Computed values

| Compound | System | Theory | Result |
|---|---|---|---|
| 4H-silicon carbide | Cr atom occupying a Si lattice site, 4H polytype, charge -2, spin 2, on the quasi-cubic site of Si, about C3v symmetry, nucleus: C with 4 Si at 1.87 to 1.92 Å, 4.8 Å from the atom with the most spin, mean of 3 alike | PBEsol on HSE06 geometries | isotropic HFCC for ¹³C 2.50 MHz; anisotropic ¹³C HFC A_aniso (A∥ = A_iso + 2A_aniso) 0.21 MHz; site spin magnetisation (Voronoi-cell integration) 0.005 electrons |
| diamond (carbon) | interstitial C, charge -1, spin 1/2, about C2v symmetry, nucleus: C with 3 C at 1.30 to 1.40 Å, part of the defect, 1.3 Å from the atom with the most spin | HSE | isotropic HFCC for ¹³C -30.7 MHz; anisotropic ¹³C HFC A_aniso (A∥ = A_iso + 2A_aniso) -2.46 MHz; site spin magnetisation (Voronoi-cell integration) 0.005 electrons; s contribution to the site's PAW-sphere spin magnetisation -0.004 electrons; PAW-sphere p spin population of the atom -0.009 electrons |